[HSE06] orthorhombic ordered Cs0.5Rb0.5Te (space group No. 26), -1% (001) biaxial strain: distance from Rb to its farthest first-shell neighbor = 4.247 Å